DFT results

Formula, System, Theory, Remark, Result
adsorbed CH2CH(CH2)OH on Ir(111), -, r2SCAN+rVV10//rev-vdW-DF2, the same calculation in rev-vdW-DF2 missed its lab check, "reaction energy to form it from the gases CH4, H2O and H2 1.74 eV"
"Zr(OH)3-NHZr(OH)3 + H3PO4 reaction in water (Zr–N cleavage, cluster model of an oxidized Zr nitride surface)", "with 3 extra explicit water molecules and 1 M etchant, route where the new group first attaches to the metal", ωB97M-V/SMD//B3LYP-D4, "this method missed its lab check; no saddle was found, so a constrained structure stands in for it; includes the metal's uptake of water; the metal may hold too few waters; forms with a further bridge, which can be much lower, were left out", free energy of the second transition state (Zr–N bond breaking) relative to the isolated reactants at 25 °C -131.7 kJ/mol
"Mo(110), with half a layer of O in threefold hollows (2×1)", "surface Mo atom (bonded to O and 10 Mo, and to C of the adsorbate; 1.0 Å below the adsorbate-free surface's top heavy atom) beside reacted AlEt3 (split into C4H10Al (on O) and C2H5 (on Mo)), coverage 0.89 per nm²", r2SCAN on r2SCAN+rVV10 geometries, other products may be lower, "Mo Bader charge (ground state) 0.60 e; Mo Bader charge (core-hole state, incl. hole charge) 0.14 e"
α-cristobalite SiO2(101) slab terminated with F at an areal density of 4.9 nm⁻², "etch step (*O)2SiF2 + HF(g) + HF(g) → (*O)SiF3 + *OH + HF(g) (HF breaking the Si-O back bond, with a second HF as the proton's relay; once the site has reacted with 1 HF), in-plane cell area of 1.63 nm²", transition-state theory on rev-vdW-DF2//r2SCAN+rVV10, r2SCAN+rVV10 missed its lab check on barriers, base-10 logarithm of the first-order rate constant in s⁻¹ for reaction of the adsorbed reactant at 25 °C -1.9; base-10 logarithm of the first-order rate constant in s⁻¹ for reaction of the adsorbed reactant at 250 °C 3.1; base-10 logarithm of the first-order rate constant in s⁻¹ for reaction of the adsorbed reactant at 600 °C 5.7
α-Al2O3, substitutional Zr impurity at the Al site (Zr_Al), r2SCAN, -, Bader charge of the Zr atom in charge state +1 2.67 e; Bader charge of the Zr atom in charge state 0 2.14 e; Bader charge of the Zr atom in charge state -1 1.59 e
gaseous SnF4(NCMe)⁻, "doublet, in loosely held pieces, anion of: (acetonitrile)tetrafluorotin", ωB97X-D3(BJ), -, E_ZPE 1.448 eV
amorphous Si3N4 with 4.3 F and 4.3 NH per nm², surface F atom (bonded to Si; 0.9 Å below the surface's top heavy atom; one of 5 alike), HSE06 ΔSCF on r2SCAN+rVV10 geometries, "its lab check passed, but had no case like this; one small patch, and a learned potential made the glass; the surface is metastable, as it has a lower form", F 1s XPS binding energy on the vacuum scale with single-line experimental calibration 691.51 eV
rutile TiO2, substitutional vanadium impurity at the Ti site, DD-RSH-CAM, -, "V–O nearest-neighbour bond length for charge -3 2.00 Å; V off-site displacement, q = -3 0.00 Å"